Formula	Symmetry	System	Functional	Energy of hydrogen adsorption with the regularized-restored SCAN (r²SCAN) functional [eV]	Energy of nitrogen adsorption with the regularized-restored SCAN (r²SCAN) functional [eV]	Difference in adsorption energies (H minus N) at the r²SCAN level [eV]
ZrTa2N	P4/nmm	(001) surface	r²SCAN	0.19	0.68	-0.49